Q: What does r²SCAN+rVV10 give for the reaction ZrCp(NMe2)3 → Zr(C5H5)(NMe2)2* + NMe2* (dissociative adsorption) on bare, siloxane-bridged (0001) surface of α-quartz SiO₂ (lateral cell size 1.44 nm²) (remark: one edge is a state of the slab's back)?
A: The highest occupied level of the slab (before the step, relative to vacuum) is -8.78 eV and the lowest unoccupied level of the slab (before the step, relative to vacuum) is -2.26 eV.

Task: estimate the r²SCAN-D4//ωB97X-D3(BJ) result for gaseous CoCl2(thf)⁺ (quintet, cation of: dichloro(tetrahydrofuran)cobalt) (remark: the triplet is spin-contaminated, so the true gap may differ much).
Answer: electronic energy of the triplet relative to the quintet 1.13 eV

Task: estimate the HSE06 on r²SCAN geometries result for an O atom (bonded to 3 Ga at 1.80 to 1.91 Å) in amorphous Ga-Zn oxide (Ga:Zn = 5:1) (defect-free, quenched sample 7) (remark: such values missed their lab check; a learned potential made the glass).
Answer: quadrupole coupling C_Q of ¹⁷O 4.97 MHz

Q: What does HSE06 give for an interstitial O defect in the near-interface region of model 3 of the SiO₂/Si(001) stack (6.7 Å into the Si from interface 2, bonded to 2 Si at charge 0) (remark: one site in one model; shallow levels aren't counted)?
A: The stable charge across the gap of Si is 0.00 e.

Task: estimate the DD-PBE0 on r²SCAN geometries result for interstitially incorporated Sn in amorphous Zr₂Al₂O₇ (Fermi level at the middle of the band gap) (remark: not checked against measurements; a learned potential made the glass).
Answer: most stable charge state 4 e

Task: estimate the ωB97X-D3(BJ) result for the reactant complex of the gas-phase protolysis SiF(OCH3)3 + HF → SiF2(OCH3)2 + CH3OH (singlet).
Answer: Si-O distance (bond that the reaction breaks) 1.64 Å, Si-O Mayer bond order (bond that the reaction breaks) 1.11, H-F distance (bond that the reaction breaks) 0.95 Å, H-F Mayer bond order (bond that the reaction breaks) 0.92, Si-F distance (bond that the reaction forms) 3.71 Å and Si-F Mayer bond order (bond that the reaction forms) 0.00

Q: What does ωB97M-V//ωB97X-D3(BJ) give for the gas-phase addition Nb((CH₃)₃CN)(N(CH₃)₂)3 + BH₃ -> NbH(BH₂NC(CH₃)₃)(N(CH₃)₂)3?
A: The Eckart tunneling factor at the highest transition state (100 °C) is 1, the Eckart tunneling factor at the highest transition state (200 °C) is 1, the Eckart tunneling factor at the highest transition state (300 °C) is 1 and the Eckart tunneling factor at the highest transition state (400 °C) is 1.

Q: What does G0W0@ωB97X-D3(BJ)//ωB97X-D3(BJ) give for gaseous InMeF (name: fluoro(methyl)indium) (remark: not checked against measurements)?
A: The binding energy of occupied level 13 (counted from the highest, with levels of like energy grouped) is 33.6 eV.

Task: estimate the DD-PBE0 on HSE06 geometries result for a defect pair of niobium incorporated on the hafnium sublattice and indium incorporated on the hafnium sublattice in monoclinic hafnia (charge -1, spin 1/2, about C1 symmetry, nucleus: Hf with 7 O at 2.05 to 2.25 Å, 3.3 Å from the atom with the most spin) (remark: hardly checked against measurements for such a metal; the isotropic part lacks core polarization).
Answer: isotropic ¹⁷⁷Hf hyperfine coupling a 9.54 MHz and axial ¹⁷⁷Hf hyperfine coupling b (A∥ = a + 2b) 0.25 MHz

Task: estimate the r²SCAN result for an O atom (bonded to 1 Ga and 2 Zn; 3.62 Å from the defect) at interstitial H (charge -1; as a hydroxyl; nearest metals Zn at 2.3 Å, Zn at 2.4 Å, Zn at 2.6 Å, Ga at 2.6 Å and Zn at 2.6 Å) in amorphous GaZnO_x (Ga/Zn = 1/5) (remark: not checked against measurements; a learned potential made the glass; metals trap two of the electrons, and in HSE06 such forms are almost never as stable as charge +1; includes a lasting rearrangement of the glass; without the cell's charged background, about 0.2 eV higher per unit of positive charge; with the core hole its sign may differ).
Answer: initial-state O 1s binding-energy shift (relative to its element's mean in the defect-free film) -0.18 eV and initial-state O 1s binding-energy shift (relative to the same atom without the defect) -0.11 eV

Q: What does r²SCAN on HSE06 geometries give for cobalt incorporated on the titanium sublattice in anatase titania (charge 0, spin 1/2, about C2v symmetry, nucleus: O with 3 Ti at 1.93 to 1.98 Å, 3.83 Å from the atom with the most spin, mean of 4 alike) (remark: a lower, rearranged state exists)?
A: The quadrupole coupling eQVzz/h of ¹⁷O is -1.02 MHz and the net spin on the atom (in its Voronoi cell) is 0.008 electrons.

Q: What does PBEsol on r²SCAN geometries give for germanium interstitial migration in zirconium diboride (ZrB₂) [P6/mmm, No. 191] (remark: not checked against measurements; may not be converged with the cell's size)?
A: The solution energy at the highest saddle (against bulk Ge) is 13.22 eV.

Q: What does rev-vdW-DF2 give for the dissociation of adsorbed H₂O into adsorbed OH and H on C₂H₅-precovered Ru(0001) (5.9 C₂H₅ per nm²) (lateral cell area: 1.02 nm²) (remark: this method missed its lab check on clean surfaces' barriers)?
A: The activation barrier from the adsorbed reactant is 0.65 eV, the reverse activation barrier from the separately adsorbed products is 1.05 eV and the energy of the transition state relative to the gas-phase reactant is 0.44 eV.

Task: estimate the harmonic transition-state theory on rev-vdW-DF2 result for MoF₅* + H* → MoF₄* + HF* on Si-terminated Mo₃Si(110) with a H precoverage of 14.8 per nm² (lateral cell area: 1.35 nm²) (remark: this method missed its lab check on clean surfaces' barriers; the layer rearranges into a higher form than its reference, and a lower one may exist; it may split as it lands; only an estimate, as no saddle converged; may be too fast, as any rise to the separated fragments isn't counted).
Answer: log10 of the forward rate constant in s⁻¹ (200 °C, per site at unit coverages) -6.4, log10 of the forward rate constant in s⁻¹ (300 °C, per site at unit coverages) -2.7 and log10 of the forward rate constant in s⁻¹ (400 °C, per site at unit coverages) -0.2

Task: estimate the HISS result for S-decorated O vacancy near the interface of amorphous HfO₂ on amorphous In₃GaZn₂O₈ (a-In₃GaZn₂O₈ side of interface 1, d = 0.5 Å) (remark: one site in one model; a lower structure may be missing; includes a wider rearrangement of the stack; not checked against measurements).
Answer: binding energy (positive if bound) relative to a free S atom (Fermi level at the VBM of amorphous In3GaZn2O8) 11.34 eV and binding energy (positive if bound) relative to a free S atom (Fermi level at mid-gap of amorphous In3GaZn2O8) 4.97 eV

Q: What does rev-vdW-DF2 give for CH₃C(CH₂)CH₃ on Al/Cu-terminated η2-CuAl(001) (axis setting b < c < a)?
A: The shortest bond from adsorbate C to surface Al is 2.02 Å and the longest C-C bond length within the adsorbate is 1.54 Å.

Task: estimate the rev-vdW-DF2 result for a bilayer of PtSSe (S-Pt-Se from the bottom) on PtSSe (Se-Pt-S from the bottom) in AcB AcB stacking (site letters run upward through the stack, cations lowercase and anions uppercase) (remark: not checked against measurements).
Answer: interlayer shear mode of rigid layers 32.0 cm-1 and interlayer breathing mode of rigid layers 31.2 cm-1

Q: What does ωB97M-V/SMD//B3LYP-D4 with no outer waters give for the aqueous half-reaction [WOF₃(H₂O)₂] + H⁺ + e⁻ ⇌ [WF₃(OH)(H₂O)₂] (remark: this method missed its lab check; the method's mean absolute error on like measurements is 0.49 V)?
A: The standard reduction potential vs SHE is -0.75 V.

Q: What does DD-r²SCAN give for C on Si's site next to interstitial H in zinc-blende SiGe [F-43m] (an ordered alloy, net spin 1 μB at charge 0 and 0 μB at charge -1, in a metastable form at charge -1) (remark: the same atoms are lower as another defect; such values missed their lab check)?
A: The relaxation energy (charge 0, from the geometry of charge -1) is 0.21 eV, the Huang Rhys factor (charge 0, from the geometry of charge -1) is 13, the effective phonon energy (charge 0, along the 0/-1 configuration coordinate) is 15 meV, the relaxation energy (charge -1, from the geometry of charge 0) is 0.14 eV, the Huang Rhys factor (charge -1, from the geometry of charge 0) is 10 and the effective phonon energy (charge -1, along the 0/-1 configuration coordinate) is 14 meV.

Task: estimate the rev-vdW-DF2 result for an ordered monolayer of the phosphonic acid C12H27O3P (R-PO(OH)2 → RPO3H* + ½ H2, R = dodecyl) on pristine (110) facet of Cu (areal density 4.46 nm⁻², 2-molecule supercell) (remark: not checked against measurements).
Answer: work function of the uncoated surface 4.72 eV

Q: What does PBEsol ΔSCF on r²SCAN geometries give for a defect pair of phosphorus incorporated on the silicon sublattice and hafnium incorporated on the silicon sublattice in beta-silicon nitride (charge -3, atom: Hf with 6 N at 1.94 to 2.85 Å, part of the defect) (remark: such values missed their lab check, which had only other elements; the frozen core may make Hf's shifts 10 to 20% too large)?
A: The core-level Hf 4f binding-energy shift (relative to Hf on Si's site at charge 0) is -1.77 eV.

Task: estimate the r²SCAN result for an In atom (bonded to 5 O; 3.16 Å from the defect) at an O vacancy (charge 0; the missing O was bonded to 3 In; nearest metals In at 1.7 Å, In at 2.3 Å, In at 2.5 Å, In at 3.0 Å and In at 3.2 Å) in amorphous InZnO_x (In/Zn = 2/1) (remark: not checked against measurements; a learned potential made the glass; the structure isn't a minimum in HSE06; with the core hole its sign may differ).
Answer: initial-state In 1s binding-energy shift (relative to its element's mean in the defect-free film) 0.41 eV and initial-state In 1s binding-energy shift (relative to the same atom without the defect) -0.10 eV

Task: estimate the HSE06 result for substitutional manganese in diamond-cubic germanium (at the measured lattice, charge -2, spin 5/2, about Td symmetry, nucleus: Ge with 4 Ge at 2.43 to 2.46 Å, 3.99 Å from the atom with the most spin, mean of 12 alike).
Answer: net spin on the atom (in its Voronoi cell) 0.012 electrons, net s spin on the atom (in its PAW sphere) 0.004 electrons and net p spin on the atom (in its PAW sphere) 0.004 electrons

Q: What does PBEsol at r²SCAN's lattice give for a defect pair of yttrium incorporated on the aluminum sublattice and silicon incorporated on the aluminum sublattice in wurtzite aluminum nitride (charge state +1, C1 symmetry)?
A: The mean distance from Si to 4 N neighbours (for the defect's Si) is 1.769 Å.